According to PBEsol, rhodium on the ruthenium site (RhRu) in double perovskite NaLa2RuO6 (1/4 substitution) (remark: not the ground state; doubtful) has a ΔE_sub of 1.32 eV.

At the r2SCAN level, scandium on the titanium site (ScTi) in TiRu4Ge3 in I4/mmm, no. 139 (1/4 substitution) shows a ΔE_sub of 0.00 eV.